Calculated properties

orthorhombic SnScAuS3 (#62) by r2SCAN → occupation n_3p per S atom 4.7, occupied S 3p band center relative to the valence band maximum -3.32 eV